Ag2Hf2NbPO10 (space group C2) by HSE06 → calculated band-gap energy 4.17 eV